Computed values

When the reaction Ti(CH3)2Cp2* → Ti(cyclo[CCHCHCHCH])(CH3)2(Cp)* + H* on Si-terminated C54-TiSi2(111) precovered with 17.6 Ti per nm² (1.82 nm² cell) is calculated with r²SCAN+rVV10//rev-vdW-DF2 (remark: the same calculation in rev-vdW-DF2 missed its lab check on clean surfaces' barriers; the program warned about an electronic state; it may split as it lands; may include the slab's own magnetism; the barrier may be too low, as DFT didn't follow the whole path), the forward barrier Ea,fwd, referenced to the adsorbed reactant is 0.05 eV.
When a substitutional niobium impurity at the silicon site (Nb_{Si}) in beta-Si3N4 (q = +1) is calculated with HSE06 (remark: its small supercell probably lowers the symmetry), the minimum principal value of the onsite force-constant tensor Φii of the niobium atom is 33.4 eV/Å², the middle eigenvalue of the on-site force-constant matrix of Nb is 41.1 eV/Å² and the on-site force constant of Nb along the stiffest direction is 49.7 eV/Å².
When C2H5 overlayer on RhAl(110) with both Al and Rh exposed (slab cell with a surface area of 1.01 nm²) is calculated with rev-vdW-DF2 (remark: not checked against measurements), the adlayer formation energy per adsorbate at 1.0/nm², with gaseous CH4 and H2 as reference states is 1.27 eV, the adlayer formation energy per adsorbate at 3.0/nm², with gaseous CH4 and H2 as reference states is 1.25 eV, the adlayer formation energy per adsorbate at 4.0/nm², with gaseous CH4 and H2 as reference states is 1.23 eV, the adlayer formation energy per adsorbate at 4.9/nm², with gaseous CH4 and H2 as reference states is 1.26 eV, the adlayer formation energy per adsorbate at 5.9/nm², with gaseous CH4 and H2 as reference states is 1.31 eV and the adlayer formation energy per adsorbate at 6.9/nm², with gaseous CH4 and H2 as reference states is 1.53 eV.
When the gas-phase reaction SiF(CH3)3 → SiF(CH3)2 + CH3 is calculated with RPBE//PBE0-D3(BJ) (remark: not checked against measurements), the reaction enthalpy at 298 K is 348.1 kJ/mol.
We ran HSE06 on r²SCAN geometries on an O atom (bonded to 1 Ga and 2 Zn; 3.28 Å from the defect) at an O vacancy holding one H (charge -1; as H on metal; the missing O was bonded to 2 In and 1 Ga; nearest metals Ga at 1.8 Å, In at 2.2 Å, Zn at 2.7 Å, Ga at 3.0 Å and In at 3.2 Å) in low-density a-InGaZnO4 (ρ = 4.75 g/cm³) (remark: such values missed their lab check; a learned potential made the glass; it may ionize in a larger cell; metals trap two of the electrons, and in HSE06 such forms are almost never as stable as charge +1; the sign means little, as η is near 1) and found that its C_Q(¹⁷O) is -4.85 MHz.
We ran rev-vdW-DF2 on the band of the symmetric C-H stretch of CH3 bonded to Si (2 modes per cell) at the reacting site after the step SiMe3(NMe2) → SiMe3* + NMe2* on bare AlN(10-10) (0.9 nm² per periodic cell) (remark: not checked against measurements; the product may have lower forms) and found that its surface-normal component of the infrared intensity per cell is 17 km/mol.
When a Zn atom (with a share of the trapped electrons; neighbours O at 2.05, 2.07 and 2.21 Å; nearest metal Zn at 2.50 Å; 2.33 Å from the defect) at interstitial H (charge -1; as a hydroxyl; nearest metals Zn at 2.3 Å, Zn at 2.4 Å, Ga at 2.5 Å, Zn at 2.5 Å and Zn at 2.6 Å) in amorphous Ga-Zn-O with Ga:Zn = 1:5 is calculated with LAK on r²SCAN geometries (remark: such values missed their lab check; a learned potential made the glass; it may ionize in a larger cell; metals trap two of the electrons, and in HSE06 such forms are almost never as stable as charge +1; includes a lasting rearrangement of the glass), the ⁶⁷Zn quadrupolar coupling constant C_Q is 22.2 MHz and the quadrupole asymmetry parameter η is 0.78.
When interstitially dissolved B at the (110) twin boundary in NiSi of MnP type (area per solute atom of 0.68 nm²) is calculated with PBEsol (remark: not checked against measurements), the segregation energy at the most stable site, relative to an interstitial site in bulk NiSi (negative = favourable) is -0.37 eV.
When an isolated pair of neutral Y and Os atoms (lowest electronic state found, relative to the separate atoms) is calculated with scalar-relativistic CCSD(T) (remark: not checked against measurements; lacks spin-orbit coupling, which matters here), the V(r = 1.8 Å) is -0.545 eV.
When the reaction (Cp)* → cyclo[CCHCHCHCH]* + H* on Si-terminated NiSi2(111) is calculated with rev-vdW-DF2 (remark: not checked against measurements), the ΔrE for separately adsorbed species is 0.08 eV.
We ran optB88-vdW//rev-vdW-DF2 on C2H6* → 2 CH3* on Ni(111) (remark: not checked against measurements) and found that its ΔrE for separately adsorbed species is 0.27 eV.
We ran r²SCAN+rVV10 on the reaction Si-O + H2O → Si-OH + H-O of one molecule with one Si-O bond in amorphous phase of La2Si2O7 (at one 1.62 Å bond picked for a low product, with the attacked Si bonded to 4 O, and the leaving O to 1 Si and 2 La at angles of 100° and 145° to the bond, in the product) (remark: a learned potential made the glass; other bonds change too) and found that its distance between the attacked Si and the leaving O is 3.34 Å, its distance between the attacked Si and the O of the molecule is 1.66 Å, its r(O_mol···H_transferred) is 2.99 Å and its distance between the leaving O and the transferred H is 0.98 Å.
We ran vdW-DF2 on BuSH adsorbed on Ir(111), with a quarter layer of O in fcc hollows (2×2) (coverage 0.98 × 10¹⁴ cm⁻², molecular state) and found that its shortest bond from adsorbate S to surface Ir is 2.46 Å.
We ran r²SCAN-D4//ωB97X-D3(BJ) on the gas-phase dissociation HfCl4(NMe3) → HfCl4 + NMe3 (remark: not checked against measurements) and found that its bond dissociation energy at 0 K is 0.99 eV.
We ran rev-vdW-DF2 on r²SCAN+rVV10 geometries on one He atom in normal-density SiO2 continuous random network generated by bond switching (in the ring of 8 Si and 8 O forming one cell's limiting constriction, whose centre lies 2.12 Å from the nearest atom of the undistorted network, shortest contact 2.34 Å for He···O) (remark: the same calculation in r2SCAN+rVV10 missed its lab check on average over such films; the glass is a bond-switching model) and found that its energy barrier for permeation from the gas phase to the highest saddle point on the most favourable path through the glass is 0.22 eV and its energy barrier for diffusion along the easiest path through the glass (highest point minus lowest-energy site) is 0.27 eV.
When a single Rh adatom at an A-type step on Rh(111) with W in every other edge site is calculated with transition-state theory on r²SCAN+rVV10 with PBEsol's prefactor (remark: this method missed its lab check on barriers; the slab's magnetism may be an artefact; the added element's arrangement is assumed), the rate constant k(25 °C) per path for hops along the step's lower edge is 1.1e-07 s⁻¹, the rate constant k(100 °C) per path for hops along the step's lower edge is 0.00093 s⁻¹, the rate constant k(250 °C) per path for hops along the step's lower edge is 29 s⁻¹ and the rate constant k(400 °C) per path for hops along the step's lower edge is 8900 s⁻¹.